Ti vacancy in a stack of monoclinic HfO2(010) between TiN(001) electrodes with 7.5 more O per nm², in the electrode, 4.4 Å from interface 1, coordinated by 6 N, 9.4×10¹³ cm⁻²; r2SCAN (remark: one site in one model; not checked against measurements); formation energy at the electrode's Fermi level (against hcp Ti): 3.80 eV